[r²SCAN+rVV10] SiO2 (amorphous, 4.1 surface OH per nm²), surface O atom (bonded to Si, and to Ti of the adsorbate; 0.5 Å below the adsorbate-free surface's top heavy atom; one of 2 alike) beside the adsorbed product of the step O-H* + O-TiI3* → (O)2TiI2* + HI (earlier: TiI4 binds at O-H and loses I as HI), areal coverage of 0.69 per square nanometer (remark: one small patch, and a learned potential made the glass; the surface is metastable, as it has a lower form; the product may have lower forms): O–Si bond length = 1.63 Å, O–Ti bond length to the adsorbate = 1.77 Å